Calculated properties

1. baddeleyite (ZrO2), pair made of niobium replacing zirconium and a zirconium vacancy, in its lowest form at each charge: DD-r2SCAN (remark: not checked against measurements) relaxation volume in charge state -4 with the Fermi level at the valence band maximum 9.9 Å³, defect relaxation volume in charge state -4 at EF = E_CBM 8.7 Å³
2. Te1 Zn1 (F-43m), pair made of a tellurium vacancy and a zinc vacancy, in its lowest form at each charge: r2SCAN meta-GGA (remark: not checked against measurements) relaxation volume in charge state -2 with the Fermi level at the valence band maximum -32.5 Å³, defect relaxation volume in charge state -2 at EF = E_CBM -64.9 Å³, minimum dE_f/dε over defect orientations for biaxial tensile strain in the (001) plane, q = -2, EF at the VBM 68 meV/%, upper bound over defect orientations of the formation energy change per unit tensile biaxial strain in the (001) plane, charge -2, Fermi level at VBM 139 meV/%, strain sensitivity of the defect formation energy under [110] uniaxial tensile stress, signed minimum over orientations (q = -2, Fermi level at VBM) 25 meV/%, max ∂E_form/∂ε for [110] uniaxial stress, tension positive, maximum taken over orientations, charge state q = -2, εF = VBM 101 meV/%
3. cubic Y2O3, iron replacing yttrium, in its lowest form at each charge: DD-r2SCAN (remark: not checked against measurements) relaxation volume in charge state -1 with the Fermi level at the valence band maximum -4.7 Å³, defect relaxation volume in charge state -1 at EF = E_CBM -9.4 Å³
4. rutile SnO2 (P4_2/mnm), pair made of antimony replacing tin and zinc replacing tin, in its lowest form at each charge: HSE06 hybrid DFT (remark: not checked against measurements) relaxation volume in charge state +1 with the Fermi level at the valence band maximum -0.2 Å³, defect relaxation volume in charge state +1 at EF = E_CBM 8.6 Å³
5. Ca1 F2 (Fm-3m), pair made of sodium replacing calcium and a fluorine interstitial, in its lowest form at each charge: HSE06 hybrid DFT (remark: not checked against measurements) relaxation volume in charge state +1 with the Fermi level at the valence band maximum 15.9 Å³, defect relaxation volume in charge state +1 at EF = E_CBM 28.1 Å³
6. corundum (Al2O3), pair made of zinc replacing aluminum and copper in an interstitial position, in its lowest form at each charge: DD-r2SCAN (remark: not checked against measurements) relaxation volume in charge state +1 with the Fermi level at the valence band maximum 14.6 Å³, defect relaxation volume in charge state +1 at EF = E_CBM 22.7 Å³
7. Hf1 O4 Zr1 (Pc), pair made of magnesium replacing hafnium and titanium replacing hafnium, an ordered alloy, in its lowest form at each charge: DD-r2SCAN (remark: the pair may not be bound; not checked against measurements) relaxation volume in charge state -3 with the Fermi level at the valence band maximum 3.0 Å³, defect relaxation volume in charge state -3 at EF = E_CBM -3.5 Å³
8. wurtzite AlN (P63mc), Ge on Al's site next to S on N's site, in its lowest form at each charge: DD-r2SCAN (remark: the pair may not be bound; not checked against measurements) relaxation volume in charge state +2 with the Fermi level at the valence band maximum 13.0 Å³, defect relaxation volume in charge state +2 at EF = E_CBM 27.0 Å³, ∂E^f/∂ε_biax, (001) plane, tensile ε > 0, q = +2, EF = VBM -65 meV/%, strain sensitivity of the defect formation energy under [100] uniaxial tensile stress, signed minimum over orientations (q = +2, Fermi level at VBM) -24 meV/%, max ∂E_form/∂ε for [100] uniaxial stress, tension positive, maximum taken over orientations, charge state q = +2, εF = VBM -21 meV/%